cubic HfPdSn(100) covered by pyrite-type PdAs₂(100) was studied in r2SCAN+rVV10 (remark: this method failed a lab check: work of separation), where its work of separation equals 2.11 J/m².

Within r2SCAN+rVV10, monoclinic La₂Si₂O₇(001) covered by orthorhombic YGe(001) is found to have a shortest distance across of 2.21 Å and an interface dipole of -0.02 eV.

Within r2SCAN+rVV10, Ca(111) on NbC(001) (rock salt structure) is found to have a work of separation of 1.89 J/m², a work of adhesion (at most twice the metal's surface energy) of 1.12 J/m², a contact angle of 0 degrees and a spacing of 2.38 Å.

Within dielectric-dependent PBE0, amorphous Si2Sm2O7 on GaN (remark: a learned potential made the glass; 4f levels left out) is found to have a computed insulator gap of 7.021 eV.

Within r2SCAN+rVV10, GaSe(0001) (P6₃/mmc) covered by TiSi₂(010) (Fddd) is found to have a shortest distance across of 3.16 Å and an interface dipole of 0.53 eV.

Within r2SCAN+rVV10, tetragonal PbTiO₃(100) covered by zircon-type ZrSiO₄(100) is found to have a work of separation of 1.46 J/m², a shortest distance across of 1.89 Å and an interface dipole of 1.58 eV.

Within r2SCAN+rVV10 with HSE06 band edges, Fm-3m Pt(111) on P-3m1 TiS2(0001) (remark: this method failed a lab check: a barrier's change between two metals on one substrate) is found to have an electron barrier of 0.28 eV and a hole barrier of 0.34 eV.

the cubic Ge(100)/tetragonal Sr₂ZnN₂(001) interface was studied in r2SCAN+rVV10 with HSE06 band edges, where its valence offset (film less substrate) equals 1.51 eV and its conduction offset (film less substrate) equals 0.56 eV.

Within r2SCAN+rVV10 with HSE06 band edges, tetragonal TiAl(110)/SiC(110) (F4̄3m) (remark: this method failed a lab check: a barrier's change between two metals on one substrate) is found to have an electron barrier of 0.53 eV and a hole barrier of 1.69 eV.

Within r2SCAN+rVV10, tetragonal CdSiAs₂(101) covered by tetragonal BaNb₄O₆(001) is found to have a shortest distance across of 2.30 Å and an interface dipole of -3.38 eV.

Within a dielectric-dependent hybrid + SOC, SrGeO3/LaAl0.75Sc0.25O3 on SrGeO3(001) is found to have a hole barrier from the first layer into the second of -0.126 eV, a computed first layer's gap of 2.571 eV and a computed second layer's gap of 5.548 eV.

the hexagonal InN(112̄0)/cubic BP(111)B interface was studied in r2SCAN+rVV10 with HSE06 band edges, where its valence offset (film less substrate) equals -0.54 eV and its conduction offset (film less substrate) equals -1.81 eV.

Within r2SCAN+rVV10, tetragonal ZnGeAs₂(101) covered by tetragonal ZnGeP₂(101), coincidence cell 2 is found to have a work of separation of 1.88 J/m², a shortest distance across of 2.35 Å and an interface dipole of 0.11 eV.

PtSi on O-terminated diamond(001) was studied in r²SCAN, where its interface energy equals -1.65 J/m².

HfO₂(001) (Pbca) covered by SiO₂(001) (P4₁2₁2) was studied in r2SCAN+rVV10, where its work of separation equals 1.96 J/m², its shortest distance across equals 1.67 Å and its interface dipole equals 0.07 eV.

Within r2SCAN+rVV10 with HSE06 band edges, tetragonal Nb₅Si₃(100)/tetragonal Ba₄As₂O(001) (remark: this method failed a lab check: a barrier's change between two metals on one substrate) is found to have an electron barrier of 0.58 eV and a hole barrier of 0.55 eV.

the 3C-SiC(001)/Cr₃Si interface was studied in r2SCAN with HSE06 band edges (remark: this method failed its lab check), where its electron barrier equals 0.23 eV and its hole barrier equals 1.99 eV.

Within r2SCAN+rVV10, monoclinic La₂Si₂O₇(011) covered by orthorhombic Bi₂MoO₆(100) is found to have a work of separation of 1.22 J/m², a shortest distance across of 2.10 Å and an interface dipole of 1.80 eV.

Within r2SCAN+rVV10, C2/c Cu6Sn5(001) on P-3m1 PtSe2(0001) is found to have a work of separation of 0.77 J/m², a shortest distance across of 2.31 Å and a contact potential of -0.47 eV.

Within r2SCAN with hybrid band edges, a film of a-Zn₀.₆Si₀.₄O₁.₄ on GaN (remark: a learned potential made the glass; this method failed a lab check: barrier for electrons) is found to have an electron barrier of 1.515 eV.

Within r²SCAN, the Ge(001)/ScNi₂Ga interface is found to have an interface energy of 0.14 J/m².

the hexagonal Ba₄Ta₂O₉(0001)/cubic GaN(111)A interface was studied in r2SCAN+rVV10 with HSE06 band edges, where its valence offset (film less substrate) equals -2.82 eV and its conduction offset (film less substrate) equals -0.23 eV.

zircon GdVO₄(110) covered by cubic CoSi(100) was studied in r2SCAN+rVV10 (remark: this method failed a lab check: work of separation), where its work of separation equals 1.07 J/m².

Within r2SCAN+rVV10, Fm-3m LaBi(100) on I213 Hg3S2Cl2(100) (remark: this method failed a lab check: work of separation) is found to have a work of separation of 1.26 J/m².